Simulation summary

HfLa₂O₆Zn [R-3, #148] by MACE-MPA-0 (machine-learned potential) => energy of formation -3.21 eV per atom
CdCuGaTe₃ [Cm, #8] by GGA-PBEsol => energy of formation -0.26 eV per atom
AuCuLaMg [R3m, #160] by vdW-DF-cx => energy of formation -0.42 eV per atom
BiO₆Sr₂Ta [C2/m, #12] by MACE-MPA-0 (machine-learned potential) => energy of formation -2.70 eV per atom
Ag₄CoSn [C2/m, #12] by DFT-LDA (remark: doubtful: it includes the strain energy of another functional's geometry) => energy of formation 0.23 eV per atom
Eu3Sn2Se2Te3 [R3m] by MACE-MPA-0 (machine-learned potential) => energy of formation -1.24 eV per atom
Ga₂In₄NPSb₄ [Pmm2, #25] by HSE06 hybrid DFT => energy of formation -0.03 eV per atom
BeLi₂S₄Sn [I-4, #82] by r2SCAN meta-GGA => energy of formation -1.12 eV per atom
AlNbO4 [P2/c] by DFT-LDA (remark: doubtful: it includes the strain energy of another functional's geometry) => energy of formation -3.21 eV per atom
Ag₂Br₃ClCsTl [P1, #1] by SOGGA (remark: doubtful: it includes the strain energy of another functional's geometry) => energy of formation -0.85 eV per atom
AsIn₆P₃Sb₂ [P3m1, #156] by GGA-PBEsol => energy of formation -0.12 eV per atom
Al₃CuRh₂ [Cmmm, #65] by r2SCAN meta-GGA => energy of formation -0.84 eV per atom
AsNb₈P₇ [Cmm2, #35] by HSE06 hybrid DFT => energy of formation -1.14 eV per atom
GeLa₄PTe₂ [P2/m, #10] by PET-OMat-S (machine-learned potential) => energy of formation -1.49 eV per atom
Fr2AsCl5 [I4mm] by r2SCAN meta-GGA => energy of formation -1.57 eV per atom
CGe₂Si₅ [Cmm2, #35] by PET-OMat-S (machine-learned potential) => energy of formation 0.22 eV per atom
AlGaOs [I4mm, #107] by r2SCAN meta-GGA => energy of formation -0.45 eV per atom
Ba2PbS3 [P-3m1] by SCAN+rVV10 => energy of formation -1.84 eV per atom
CuNa₂O₂Rb [I4/mmm, #139] by GGA-PBEsol => energy of formation -1.10 eV per atom
Ga2SnGeSe2 [R3m] by r2SCAN+rVV10 => energy of formation -0.36 eV per atom
Ca₂CdI₆ [P-31m, #162] by PET-OMat-S+D3(BJ) (machine-learned potential) => energy of formation -1.58 eV per atom
LaCu2AsP [I4mm] by r2SCAN meta-GGA => energy of formation -0.80 eV per atom
AgBaMg₂Zn [I4mm, #107] by PET-OMat-S (machine-learned potential) => energy of formation -0.21 eV per atom
GeO₈Sb₂Sr [C2/m, #12] by r2SCAN meta-GGA => energy of formation -1.74 eV per atom
CdHgSe₈Zn₆ [P-42m, #111] by PET-OMat-S (machine-learned potential) => energy of formation -0.62 eV per atom
Ca₂Sb₂O₇ (calcium pyroantimonate) [C2/m, #12] by mBEEF (remark: doubtful: the cell isn't fully relaxed) => energy of formation -2.28 eV per atom
O₃SrZn₂ [Immm, #71] by GGA-PBEsol => energy of formation -1.90 eV per atom
Ti2MoAlN2 [Imm2] by PET-MAD-S 1.6 (machine-learned potential) => energy of formation -0.96 eV per atom
Al₂CTe [P-4m2, #115] by r2SCAN meta-GGA => energy of formation -0.15 eV per atom
Al₃CuPt₂ [P-3m1, #164] by GGA-PBEsol => energy of formation -0.77 eV per atom
AgTaZr [P4/nmm, #129] by SG4 => energy of formation -0.07 eV per atom
CuLaSc₂ [P4mm, #99] by HSE06 hybrid DFT => energy of formation -0.03 eV per atom